First-principles data

formula & symmetry & system & method & theoretical energy gap [eV] \\
\hline
MgCdPt$_{2}$In$_{2}$ & P$\bar{4}$m2 & -1% biaxial strain in the (001) plane & HSE06 hybrid DFT & 0.00 \\